DFT results

Compound & Space group & System & Functional & Remark & Germanium-73 hyperfine tensor eigenvalue closest to zero [MHz] & ⁷³Ge hyperfine principal value A$_{2}$ (ordered by magnitude) [MHz] & ⁷³Ge principal hyperfine coupling constant (largest in magnitude) [MHz] \\
\hline
rutile GeO$_{2}$ & - & Tc$_\text{Ge}$ defect, charge +2, spin 1/2, about D2h symmetry, nucleus: Ge with 6 O at 1.85 to 1.99 Å, 3.5 Å from the atom with the most spin, mean of 4 alike & hybrid DFT (HSE06) & the isotropic part lacks core polarization & -2.93 & -2.99 & -3.96 \\
diamond-cubic Ge & Fd-3m & C on Ge's site next to N on Ge's site, at the measured lattice, charge 0, spin 1/2, about C3v symmetry, nucleus: Ge with 4 Ge at 2.45 Å, 7.51 Å from the atom with the most spin, mean of 3 alike & hybrid DFT (HSE06) & the isotropic part lacks core polarization & -0.86 & -0.95 & -2.11 \\